{"compound": "CoRhNi4Si6", "space_group": "I4/mmm", "method": "RPA@r²SCAN", "remark": "doubtful: the cell and its end members may not have kept one structure", "energy of mixing from CoNi2Si3 and RhNi2Si3 in the P4/mmm structure [meV/atom]": 6.946}